DFT results

crystal & symmetry & system & method & remark & result \\
\hline
monoclinic ZrO2(-111), hydroxylated (4.5 bridging OH per nm²) & - & reaction O-H* + Hf(NO3)4 → O-Hf(NO3)3* + HNO3, 10 Pa gas pressure, 1.33 nm² cell & transition-state theory on rev-vdW-DF2//r2SCAN+rVV10 & this method missed its lab check on sticking probabilities; a higher saddle may lie on the way; a lower path may exist; the saddle may be that of another motion & log10(k_−1/s⁻¹) for the reverse step at 250 °C 12.0; base-10 logarithm of the reactive sticking coefficient, 250 °C 0.0 \\
cubic SrTiO3 & No. 221 & Al in an interstitial position (Al_i) & r2SCAN & - & QTAIM charge of the Al atom with the defect in the +3 charge state 2.53 e \\
non-crystalline InGaZnO4 & - & O atom (bonded to 1 Ga and 2 Zn at 1.82 to 1.93 Å), quenched, defect-free, sample ID 1 & r2SCAN & such values missed their lab check; a learned potential made the glass & ¹⁷O quadrupolar coupling constant C_Q 4.93 MHz; EFG asymmetry parameter η 0.16 \\
C & Fd-3m & Fe on C's site, net spin 1 μB at charge +1 and 0 μB at charge 0 & DD-r2SCAN & such values missed their lab check & photoluminescence linewidth at 0 K for recombination of a conduction-band electron with the defect in charge state +1 0.22 eV; photoluminescence linewidth at 0 K for recombination of a valence-band hole with the defect in charge state 0 0.21 eV \\
a shorted capacitor of wurtzite Al0.67Sc0.33N (0001) between Pt(111) electrodes & - & 8 cation planes thick, ordered alloy with zigzag chains of the rarer cation, fcc Pt strained to fit the film, abrupt single-domain model, with 1/3 H added for each outermost cation at its top interface, polarized away from the top interface & PBEsol on r2SCAN+rVV10 geometries & the same calculation in HSE06 missed its lab check & Φn (P pointing away from the interface) 1.71 eV; electron injection barrier at the electrode to which the polarization points 1.85 eV; Φp (P pointing away from the interface) 1.16 eV; hole injection barrier at the electrode to which the polarization points 1.02 eV \\
gaseous AlMeCl2(NH3) & - & - & PBE0-D3(BJ) & - & permanent dipole moment 5.97 D; highest occupied molecular orbital (HOMO) energy -7.96 eV; calculated ΔE_HOMO-LUMO 6.89 eV; E_ZPE 205.2 kJ mol⁻¹; standard-state entropy at 298 K 389 J/(mol K); harmonic wavenumber of the strongest infrared band 1272 cm⁻¹ \\
polar orthorhombic HfO2 doped with 6.25% Y (cation-site basis) with both compensating (1.56%) and uncompensated (1.56%) vacancies on the O sites & - & no applied stress, random alloy modelled by one Hf30Y2O62 SQS, single-domain, axis convention: 1 the longest axis, 3 parallel to P on the fluorite-referenced branch & LDA & not checked against measurements & second-order elastic constant C44 88 GPa; second-order elastic constant C55 88 GPa; second-order elastic constant C66 123 GPa \\
gaseous Ga(allyl)2⁺ & - & singlet, cation of: bis(allyl)gallium & ωB97X-D3(BJ) & - & charge on the Ga atom from Hirshfeld population analysis (HPA) 0.64 e; Hirshfeld charge on each allyl ligand 0.18 e \\
initially bare wurtzite ZnO(10-10) after substituting 2 F for each of 8.9 O per nm² & - & simulation cell with a 1.34 nm² cross-section parallel to the surface & r2SCAN+rVV10 & from a provisional projection & ⟨ICOHP⟩ of intact Zn–O back bonds, before modification, surface Zn sites taking up 1 added F -2.14 eV; back-bond strength as mean ICOHP after modification, intact Zn–O bonds of surface Zn bonded to 1 added F -2.14 eV \\
interstitial chlorine just below the iridium (111) surface & - & 1.7 Cl/nm², most stable site at a depth of 2.15–4.3 Å & BEEF-vdW on rescaled rev-vdW-DF2 geometries & the same calculation in rev-vdW-DF2 missed its lab check on pure metals; a whole plane shifted sideways, so it may depend on the slab's size; metastable, as a structure with a displaced host atom lies over 1 eV lower & ΔE_abs(Cl) vs. HCl(g) − ½ H2(g) (< 0 exothermic) 8.09 eV; E − E(Cl on surface) 8.78 eV \\
amorphous In-Zn-O with In:Zn = 1:5 & - & O atom (bonded to 2 In and 2 Zn at 2.06 to 2.11 Å), quenched, defect-free, sample ID 1 & r2SCAN & such values missed their lab check; a learned potential made the glass & ¹⁷O quadrupolar coupling constant C_Q -2.31 MHz; EFG asymmetry parameter η 0.46 \\
bare NiAl(110) & - & C atom (bonded to H, 2 C and Hf; one of 5 alike) of intact adsorbed HfCp(NMe2)3, coverage 1.08 per nm² & r2SCAN ΔSCF on r2SCAN+rVV10 geometries & not checked against measurements; the hole is probably overscreened in this small cell; a charge-transfer final state, so the main line may lie higher & core-level C 1s binding-energy shift (relative to C bonded to H, 2 C and Hf in gaseous HfCp(NMe2)3, after adding the adsorbate-free surface's work function) 0.31 eV; final-state (screening) part of the C 1s shift (relative to C bonded to H, 2 C and Hf in gaseous HfCp(NMe2)3, after adding the adsorbate-free surface's work function) -1.33 eV \\